{"formula": "bare W(110) versus amorphous Si3N4 with 4.3 NH2 and 4.3 NH per nm²", "case": "initial uptake of HfCl4 after the inhibitor C6H6 (100 Pa; a layer with a one-molecule gap in each cell wherever it stays), precursor at 10 Pa", "xc": "transition-state theory on optB88-vdW//r2SCAN+rVV10 (no better than guessing on published processes)", "remark": "r2SCAN+rVV10 missed its lab check on sticking probabilities; first steps on ideal surfaces, not a film's selectivity; one patch of a glass that a learned potential made; the slab has a lower form; this approach missed its lab check on selectivity; uptake on Si3N4 may be too high; uptake on W(110) may be too high", "log10 of the uptake rate ratio of W(110) to Si3N4 at 150 °C": 0.0, "log10 of the uptake rate ratio of W(110) to Si3N4 at 250 °C": 0.0, "log10 of the uptake rate ratio of W(110) to Si3N4 at 350 °C": 0.0}